| Compound | Space group | Theory | ε′(633 nm) | ε2 at 633 nm |
|---|---|---|---|---|
| SrAg2Si2 | P4/nmm | r²SCAN | -8.7 | 7.6 |